Simulation summary

We ran RPBE on rescaled rev-vdW-DF2 geometries on an interstitial N impurity in the subsurface of Ru(10-15) (stepped) (weakest-bound N at 4.9 atoms/nm² (5/cell), most stable site at 2.15–4.3 Å depth, others still adsorbed) (remark: the same calculation in rev-vdW-DF2 missed its lab check on pure metals) and found that its ΔE relative to on-surface N is 2.57 eV.
When subsurface N interstitial at the Si-terminated PtSi(011) surface (a, b, c labelled so that b < a < c, 1.3 N atoms per square nanometre, most stable site 2.37 to 4.73 Å beneath the surface) is calculated with RPBE on rescaled rev-vdW-DF2 geometries (remark: the same calculation in rev-vdW-DF2 missed its lab check on pure metals; reference state: metastable, as a structure with a displaced host atom lies lower), the ΔE relative to on-surface N is 0.28 eV.
When subsurface N interstitial at the Al-terminated NiAl(100) surface (1.5 nitrogen atoms per nm², in the most stable of the sites lying up to 2.15 Å under the surface) is calculated with rev-vdW-DF2 (remark: this method missed its lab check on pure metals), the ΔE relative to on-surface N is 1.95 eV.
We ran BEEF-vdW on rescaled rev-vdW-DF2 geometries on subsurface interstitial N under the Si-terminated ZrSi2(021) surface (axes c < a < b, the most weakly bound atom of an adsorbed layer of 9.8 N atoms/nm² (6 per cell), with the others left on the surface, most stable site up to 2.58 Å deep) (remark: the same calculation in rev-vdW-DF2 missed its lab check on pure metals; the layer reconstructs the surface, and other reconstructions may be lower; metastable, as a structure with one of the layer's atoms under the surface lies lower) and found that its ΔE relative to on-surface N is 0.21 eV.